First-principles data

crystal  space group  method  enthalpy of formation [eV per atom]
BiRhF6  R-3  r2SCAN  -2.16